First-principles data

Compound & Symmetry & Method & Result \\
\hline
Ca$_3$La$_3$AsP$_2$S$_3$ & Cm & DFT (PBEsol) & cell volume per atom 25.3 A^3/atom \\
ordered In$_{0.8}$Al$_{0.2}$Sb$_{0.8}$As$_{0.2}$ & Imm2 & r2SCAN meta-GGA & minimum optical phonon frequency ω$_{min}$ at the Γ point (imaginary modes negative) 35.99 cm-1 \\
Sr3Ga2O6 & I4/mmm & DFT (PBEsol) & electron band mass 0.34 m_0 \\
ZrPt$_2$Se$_3$Te$_3$ & P3m1 & rev-vdW-DF2 & cell volume per atom 25.2 A^3/atom \\